Crystal & Space group & Case & Theory & Remark & Result \\
\hline
cubic IrCoAgAl & F-43m & cell parameters taken from IrCoNiAl & DFT-PBE & - & mean distance to the closest neighbouring atom 2.534 Å; mean distance between the silver site and the 8 closest atoms 2.534 Å \\
hexagonal FeTe & - & uniaxial ε_[0001] = +1%, ε_⊥ = 0 & DFT-PBEsol & - & mean distance to the closest neighbouring atom 2.574 Å; minimum first-shell distance around Te 2.634 Å; maximum distance from Te to its first-shell neighbors 2.634 Å \\
hexagonal HfB₂ & P6/mmm & cell parameters taken from NbB₂ & DFT-r2SCAN & - & mean distance to the closest neighbouring atom 2.008 Å; mean distance between the hafnium site and the 12 closest atoms 2.443 Å \\
tetragonal Mg₂AgSn₂ & I4₁/amd & +2.25% (100) biaxial strain, out-of-plane dimension fixed & DFT-PBEsol & - & mean distance to the closest neighbouring atom 2.845 Å; minimum first-shell distance around Ag 2.799 Å; maximum distance from Ag to its first-shell neighbors 2.909 Å \\
hexagonal TaN & P6₃/mmc & cell parameters taken from MoN & DFT-PBE & - & mean distance to the closest neighbouring atom 2.176 Å; mean distance between the tantalum site and the 6 closest atoms 2.176 Å \\
trigonal ordered Mg₀.₅Zn₀.₅O & P3m1 & +3% (0001) biaxial strain, out-of-plane dimension fixed & DFT-PBEsol & - & mean distance to the closest neighbouring atom 2.014 Å; minimum first-shell distance around Zn 2.009 Å; maximum distance from Zn to its first-shell neighbors 2.026 Å \\
cubic TiSiO₄ & F-43m & cell parameters taken from GeSiO₄ & DFT-PBEsol & doubtful & mean distance to the closest neighbouring atom 1.610 Å \\
rhombohedral PtTe & R-3m & uniaxial ε_[1-100] = +3%, ε_⊥ = 0 & PBE+D3(BJ) & - & mean distance to the closest neighbouring atom 2.621 Å; minimum first-shell distance around Te 2.621 Å; maximum distance from Te to its first-shell neighbors 2.625 Å \\